Calculated properties

According to r2SCAN+rVV10, a surface Si atom (bonded to H and 3 Si; 0.9 Å below the adsorbate-free surface's top heavy atom) beside reacted SOCl2 (split into ClOS (on Si) and Cl (on Si)) on Si(111), with one H on each top Si atom (coverage 0.87 per nm²) (remark: other products may be lower) has a bond length Si-H of 1.50 Å, a shortest bond length Si-Si of 2.31 Å and a longest bond length Si-Si of 2.33 Å. According to HSE06, Sc-doped wurtzite ZnO with Sc on 8.33% of cation sites and charge-compensating vacancies on 4.17% of cation sites (zero stress, one Zn$_{42}$Sc$_4$O$_{48}$ special quasirandom structure (SQS), single-domain) (remark: the same calculation in r2SCAN+rVV10 missed its lab check; functionals disagree widely) has a piezoelectric constant d33 of 44.0 pm/V and a piezoelectric constant d33,f of a clamped film (along c) of 22.29 pm/V. According to PBE0-D3(BJ)//ωB97X-D3(BJ), the protonolysis reaction ZrCl$_4$(g) + HBr(g) → ZrBrCl$_3$(g) + HCl(g) (remark: the same calculation in ωB97M-V missed its lab check on activation energies) has an activation enthalpy at 298 K (from separated reactants, singlet path) of 10.3 kJ/mol. At the DD-r2SCAN level, the Ga–vacancy complex (Ga$_{\mathrm{Zn}}$–v$_{\mathrm{Zn}}$) in InGaZnO$_4$ in P2/m, No. 10 (ordered cation arrangement, net magnetization 1 μB (q = 0), 0 μB (q = -1)) (remark: one charge is never the lowest (negative U); such values missed their lab check) shows a vertical emission energy if radiative (electron capture at charge 0) of 1.35 eV, a vertical photoionization energy (electron release from charge -1) of 3.66 eV, a vertical emission energy if radiative (hole capture at charge -1) of 0.42 eV and a vertical photoionization energy (hole release from charge 0) of 2.73 eV. At the rev-vdW-DF2 with spin-orbit coupling level, an antiparallel bilayer of H-WTe2 on SnS2 in AbC AcA stacking (stacking listed bottom to top, anions in uppercase, layers strained to a common in-plane lattice constant) (remark: not checked against measurements; rough, as the gap is nearly or fully closed) shows a valence band maximum relative to the vacuum above (at K) of -4.739 eV, a share of the valence band maximum on layer 1 from the bottom of 3 %, a share of the valence band maximum on layer 2 from the bottom of 97 %, a conduction band minimum relative to the vacuum above (at M) of -4.771 eV, a share of the conduction band minimum on layer 1 from the bottom of 89 % and a share of the conduction band minimum on layer 2 from the bottom of 11 %. According to DD-r2SCAN, N at an interstitial site in alpha-Al$_2$O$_3$ (total spin moment of 2 μB in the +1 charge state and 1 μB in the 0 charge state) (remark: the same atoms are lower as another defect; one vibration describes it poorly; such values missed their lab check) has a Huang Rhys factor (charge +1, from the geometry of charge 0) of 24, an effective phonon energy (charge +1, along the +1/0 configuration coordinate) of 62 meV, a Huang Rhys factor (charge 0, from the geometry of charge +1) of 30, an effective phonon energy (charge 0, along the +1/0 configuration coordinate) of 73 meV and an emission width at 0 K (hole capture at charge 0) of 0.65 eV. At the PBEsol on HSE06 geometries level, Mg on Hf's site next to interstitial H in HfO2 in Pca21 (charge 0, spin 1/2, about C1 symmetry, nucleus: H with 1 O at 0.98 Å, 1 Mg at 2.16 Å and 1 Hf at 2.52 Å, part of the defect, 2.99 Å from the atom with the most spin) (remark: this charge is never the stable one; the electron may be partly the host's own) shows an isotropic ¹H hyperfine coupling a of -0.29 MHz, an axial ¹H hyperfine coupling b (A∥ = a + 2b) of 1.76 MHz and a net spin on the atom (in its Voronoi cell) of 0.000 electrons. According to transition-state theory on RPBE//r2SCAN+rVV10, the reaction Ga(CH3)3(g) → Ga(CH3)2* + CH3* (dissociative adsorption; Ga(CH3)2 goes to the Sb atom and CH3 to the Ga atom) at two bonded surface atoms (bare Ga and bare Sb) on clean GaSb(110) (1.58 nm² cell) (remark: r2SCAN+rVV10 missed its lab check on barriers) has a log10 of the rate of crossing the barrier in s⁻¹ (from the gas at 1 Torr, per free site, 400 °C) of -5.2, a log10 of the rate of crossing the barrier in s⁻¹ (from the gas at 1 Torr, per free site, 550 °C) of -4.3 and a log10 of the rate of crossing the barrier in s⁻¹ (from the gas at 1 Torr, per free site, 700 °C) of -3.7.